With r2SCAN+rVV10, we obtain for the yttrium nitride (100) [Fm-3m]/gallium arsenide (100) [F-43m] interface a separation work of 1.18 J/m^2, a closest atomic contact across the interface of 1.95 angstrom and an interface dipole potential of -1.81 eV. Calculations on the SiC2N4(110) [Pn-3m]/copper aluminum diselenide (110) [I-42d] interface with r2SCAN+rVV10 yield a separation work of 0.580 J/m^2, a closest atomic contact across the interface of 1.79 angstrom and an interface dipole potential of -0.453 eV. Calculations on NaLa2(CO3)3F (space group P-6m2) with r²SCAN yield a work of adhesion Wad on Pd(001) (r2SCAN) of 0.53 J/m^2, a r2SCAN interface energy with Pd(001) of 2.02 J/m^2 and a wetting ratio Wad/2γ with Pd(001) (r²SCAN) of 0.15. With r2SCAN, for its lowest face, we obtain for Hf2ZnN (space group Cmcm, no. 63) an E_surf of 1.66 J/m^2 and a work function of 4.65 eV. With r²SCAN, we obtain for zinc-blende InAs (space group F-43m) a crystallographic density Dx of 5.53 g/cm^3, an energy above the lowest-energy combination of other phases of -309 meV per atom and a cohesive energy of the solid of 3.02 eV/atom. In experiments on it, the density is 5.7 g/cm³ (zincblende, 298 K) and the cohesive energy is 2.82 eV per atom (enthalpy of atomisation). With r2SCAN+rVV10, we obtain for the aluminum(100) [Fm-3m]/zinc orthostannate (001) [Imma] [spinel (100)] interface (remark: this method failed a lab check: work of separation) a separation work of 2.39 J/m^2. With r2SCAN+rVV10, we obtain for the RbHoO2(0001) [R-3m]/InGaO3(0001) [P63/mmc] interface, coincidence cell 2 a separation work of 0.559 J/m^2, a closest atomic contact across the interface of 3.10 angstrom and an interface dipole potential of -2.95 eV. Calculations on the CH/MoSTe vdW heterojunction with r2SCAN+rVV10 yield a binding energy Eb of 15.2 meV/Å^2, an interlayer spacing of 3.04 angstrom and an interface dipole energy of -0.0606 eV. Calculations on the bismuth ruthenate (110) [Fd-3m]/silicon carbide (110) [F-43m] interface with r2SCAN+rVV10 (remark: this method failed a lab check: work of separation) yield a separation work of 2.65 J/m^2. With r2SCAN+rVV10, we obtain for the zirconium silicate (100) [I41/amd]/boron arsenide (111)B [F-43m] interface a separation work of 0.792 J/m^2, a closest atomic contact across the interface of 1.35 angstrom and an interface dipole potential of -1.23 eV. Calculations on Nb2B3(010) [Cmcm]/lead selenide (110) [Fm-3m] with r2SCAN+rVV10 with HSE06 band edges (remark: this method failed a lab check: a barrier's change between two metals on one substrate) yield a hole barrier height of 0.518 eV. With HSEsol, we obtain for Ag2GaAlS4 (space group I-4, no. 82) a V/N of 20.8 Å^3/atom.